Compound & Symmetry & Case & Method & Remark & Highest-frequency Γ mode without LO–TO splitting [cm⁻¹] \\
\hline
Cd$_{8}$S$_{6}$SeTe & R3m, No. 160 & -1% axial strain in the [0001] direction & Stillinger-Weber (force field) & without LO-TO splitting & 376 \\
TiNbZn2 & P4/mmm & +1% uniaxial strain along [100] & HSE06 & without LO-TO splitting & 288 \\